* clean ($\bar{1}$11)-oriented monoclinic ZrO$_2$ surface, C atom (in C4H9S; bonded to 2 H, C and S) of reacted BuSH (split into C4H9S (on Zr) and H (on O)), adsorbed at an areal density of 0.75/nm²: PBEsol ΔSCF on r2SCAN+rVV10 geometries (remark: not checked against measurements; other products may be lower) core-level C 1s binding-energy shift (relative to C bonded to 2 H, C and S in gaseous BuSH) -1.36 eV
* a-GaZnO (Ga:Zn = 1:2), Zn atom (bonded to 4 O; 3.67 Å from the defect) at an O vacancy holding one H (charge -1; as H on metal; the missing O was bonded to 3 Ga; nearest metals Ga at 1.5 Å, Ga at 1.9 Å, Ga at 2.0 Å, Zn at 2.5 Å and Zn at 3.4 Å): DFT-r2SCAN (remark: such values missed their lab check; a learned potential made the glass; it may ionize in a larger cell; metals trap two of the electrons, and in HSE06 such forms are almost never as stable as charge +1) ⁶⁷Zn quadrupolar coupling constant C_Q 18.7 MHz, EFG tensor asymmetry 0.32
* H* on Rh-precovered, Al/Rh-terminated RhAl(110) (15.8 Rh*/nm²), 1.01 nm² of surface per periodic cell: RPBE//rev-vdW-DF2 (remark: the same calculation in rev-vdW-DF2 missed its lab check on clean surfaces) ΔE$_{form}$, H$_2$(g) reference -0.47 eV, weakening of adsorption relative to the clean surface (positive if weaker) -0.11 eV
* TS1 structure for attack of H$_2$SO$_4$ on Sn(OH)$_3$-OSn(OH)$_3$ (a molecular model of SnO$_2$) leading to Sn–O cleavage in water, 3 further explicit waters, etchant at 1 mol/L, its parts already together, a path on which the metal first binds the new group; at this point: Sn-O forms: B3LYP-D4/C-PCM unsigned wavenumber of the imaginary mode 59 cm^-1, entering group–reaction centre–leaving group angle 72 deg
* gaseous ReI3, name: rhenium triiodide: G0W0@ωB97X-D3(BJ)//ωB97X-D3(BJ) (remark: not checked against measurements) BE of occupied level 1 (levels counted from the highest, degeneracies grouped) 8.1 eV, BE of occupied level 2 (levels counted from the highest, degeneracies grouped) 8.8 eV, BE of occupied level 3 (levels counted from the highest, degeneracies grouped) 9.0 eV, BE of occupied level 4 (levels counted from the highest, degeneracies grouped) 9.3 eV, BE of occupied level 5 (levels counted from the highest, degeneracies grouped) 9.6 eV, BE of occupied level 6 (levels counted from the highest, degeneracies grouped) 10.1 eV
* hydroxylated α-cristobalite SiO$_2$(101) (single silanols, 4.9 OH/nm²), band of the Si-O stretch of OH bonded to Si (mixed with the bend of OH bonded to Si; motion of the slab's own bonds; the higher in wavenumber of 2 such; 4 modes per cell), cell covering 1.6 square nanometres: HSE06-D3(BJ) (remark: such values missed their lab check in r2SCAN+rVV10) intensity-weighted harmonic frequency ΣI_iω_i/ΣI_i 961 cm^-1
* gas-phase ligand exchange Ir(EtCp)(cod) + AlH3 → IrH(cod) + AlH2(EtCp), cod: 1,5-cyclooctadiene: PW6B95-D3(BJ)//ωB97X-D3(BJ) (remark: not checked against measurements; one step's saddle wasn't found in DFT) enthalpy of the singlet transition state for step 1 of 2 relative to the separated reactants at 298 K 23.1 kJ/mol
* HCOOH adsorbed on Mo(321) precovered with 1.2 PhEt per nm², 1.67 nm² cell, PhEt: ethylbenzene: RPBE//rev-vdW-DF2 (remark: the same calculation in rev-vdW-DF2 missed its lab check on clean surfaces) adsorption energy (negative values indicate binding) -0.95 eV